Computed values

compound	case	method	smallest bond length between C of the adsorbate and Mo of the surface [Å]	smallest bond length between O of the adsorbate and Mo of the surface [Å]	r_max(C–H), adsorbate-internal bonds [Å]	adsorbate C–C bond length [Å]	length of the C–O bond in the adsorbed state [Å]	length of the O–H bond in the adsorbed state [Å]
CH2CH2OH adsorbed on Mo(110) precovered with 1.1 PhMe per nm²	lateral cell area: 1.75 nm²	rev-vdW-DF2	2.34	2.25	1.13	1.51	1.47	0.98